First-principles data

Formula; Case; Functional; Remark; Energy barrier measured from the isolated adsorbed reactants [eV]
MoF6* + H* → MoF5* + HF* on Mo/Si-terminated tetragonal MoSi2(110); -; RPBE//rev-vdW-DF2; "the saddle is only one stage's, and another may be higher; a lower path, on which other bonds change too, may exist; DFT didn't follow the whole path; the saddle is mainly another motion than the bond's breaking"; 0.95
the reaction Ir(EtCp)(chd)* + H* → Ir(chd)* + EtCpH* on Ir(100); EtCpH: 1-ethylcyclopentadiene, chd: 1,3-cyclohexadiene; r2SCAN+rVV10//rev-vdW-DF2; "the same calculation in rev-vdW-DF2 missed its lab check; an adsorbed state has a lower form, perhaps behind a barrier; only an estimate, as no saddle converged"; 0.02
reaction ZrCp2Cl2* + AlH2* → ZrCp2Cl* + AlH2Cl* on Al-terminated D023-ZrAl3(110); -; r2SCAN+rVV10//rev-vdW-DF2; "the same calculation in rev-vdW-DF2 missed its lab check; the path may rise further; only an estimate, as no saddle converged"; 0.27
Langmuir–Hinshelwood step Rh(acac)3* + O* → Rh(acac)2* + CH3C(O)2CHC(CH3)O* over Rh(100); acac: acetylacetonate; RPBE//rev-vdW-DF2; "the path may rise further; only an estimate, as no saddle converged"; 1.08
reaction MoH2Cp2* + O* → MoH2(Cp)* + cyclo[CH(O)CHCHCHCH]* on Mo(110) precovered with 6.8 O per nm²; 1.75 nm² of surface per periodic cell; optB88-vdW//rev-vdW-DF2; "the same calculation in rev-vdW-DF2 missed its lab check on clean surfaces' barriers; an adsorbate's ring lies on the surface, and has nearly left its metal; the barrier may be far too high, as the path may not begin at the reactant's lowest pose; the barrier may be too low, as DFT didn't follow the whole path; DFT didn't follow the whole path"; 1.71
CH3CH* + O* → CH3C* + OH* step on the (111) surface of Pt; -; optB88-vdW//rev-vdW-DF2; "the same calculation in rev-vdW-DF2 missed its lab check; the path may rise further; only an estimate, as no saddle converged"; 1.10
the reaction CHCHCHCHCHCH* + O* → CHCHCHCHCCH* + OH* on W(110); -; RPBE//rev-vdW-DF2; -; 1.68